Simulation summary

Zn2SnGeO6 in R3 by DFT-r2SCAN -> hole mass (harmonic mean over directions) 2.385 m_e
Hf2ZrGeO8 in P2 by DFT-r2SCAN (remark: doubtful) -> hole mass (harmonic mean over directions) 4.043 m_e
HfS2, sheet, +1.5% biaxial strain in its plane by MS2 -> hole mass (harmonic mean over directions) 0.276 m_e, energy relative to the unstrained cell 4.615 meV/atom, mean in-plane stress, positive in tension 1.442 N/m
ScBN2 in Pmm2 by rev-vdW-DF2 -> hole mass (harmonic mean over directions) 1.262 m_e
NaLiTa2O6 in R32, +3% uniaxial strain along [1-100] by DFT-PBE (remark: doubtful) -> hole mass (harmonic mean over directions) 2.943 m_e
Rb2AuCuO2 in C2/m by PBE+U+D4 (remark: doubtful) -> hole mass (harmonic mean over directions) 0.684 m_e
Ca2TiSnO6 in P4/mmm by DFT-PBE (remark: doubtful) -> hole mass (harmonic mean over directions) 1.157 m_e
HfSi4C5 in P3m1 by GFN1-xTB (tight binding) (remark: doubtful) -> hole mass (harmonic mean over directions) 1.691 m_e
SnWO5 in Pm, +1.6% biaxial strain in the (001) plane, other dimensions held by DFT-PBEsol -> hole mass (harmonic mean over directions) 2.066 m_e, mean in-plane stress, positive in tension 6.133 GPa
ordered Si0.5Ge0.5 in C2/m by DFT-PBE -> hole mass (harmonic mean over directions) 0.126 m_e
InSbSeTe2, two-dimensional crystal, on the lattice of BiSbSeTe2 by DFT-PBE -> hole mass (harmonic mean over directions) 0.317 m_e
BST50 in P4/mmm, at 3 GPa by DFT-PBE (remark: doubtful) -> hole mass (harmonic mean over directions) 1.163 m_e